Simulation summary

crystal, system, functional, remark, ⁶⁷Zn quadrupole coupling constant (C_Q) [MHz]
"gallium zinc oxide (amorphous, 1 Ga per 5 Zn)", "Zn atom (bonded to 4 O at 1.95 to 2.00 Å), sample 7, generated by quenching, no defect introduced", HSE06 on r2SCAN geometries, such values missed their lab check; a learned potential made the glass, -16.4
"gallium zinc oxide (amorphous, 1 Ga per 2 Zn)", "Zn atom (bonded to 4 O at 1.90 to 2.04 Å), sample 4, generated by quenching, no defect introduced", HSE06 on r2SCAN geometries, "such values missed their lab check; a learned potential made the glass; the sign means little, as η is near 1", 24.9